formula  case  theory  remark  IR intensity per cell with the field normal to the surface [km/mol]
hydroxylated α-cristobalite SiO₂(101) (single silanols, 4.9 OH/nm²)  band of the C-C stretch of CH2 bonded to C and Si (mixed with the C-C stretch of CH3 bonded to C; rock of CH3 bonded to C; one mode per cell) at the reacting site after the step O-H* + Si(nPr)Cl3 → O-Si(nPr)Cl2* + HCl, A_cell = 1.6 nm²  DFT (PBEsol)  not checked against measurements; the product may have lower forms  0.0